WTa2HfO8 (P-1) was studied in GGA-PBEsol (remark: doubtful: the cell and its end members may not have kept one structure), where its mixing energy relative to HfW3O8 and HfTa3O8 in the C2/m structure equals 16.77 meV per atom. Within optB88-vdW, W2TaHfO8 (P-1) (remark: doubtful: the cell and its end members may not have kept one structure) is found to have a mixing energy relative to HfW3O8 and HfTa3O8 in the C2/m structure of 0.640 meV per atom.